First-principles data

Formula	Symmetry	Theory	ΔHf [eV atom⁻¹]
SnSrSe2	C2/c	r2SCAN+rVV10	-1.40
ordered K3Ta1.5Nb1.5O12B2	P-62m	r2SCAN	-2.81
Sb4TeS5	Pmn21	r2SCAN+D4	-0.26
V2ScAgTe4	P2_1/m	HSE06	-0.97
OF8S	P2_1	r2SCAN+rVV10	-1.37
RhPS	P1	r2SCAN+rVV10	-0.87
CdK2GeSe4	I-42m	r2SCANh	-0.99
Au3CuRb3	Cmcm	r2SCAN+rVV10	-0.13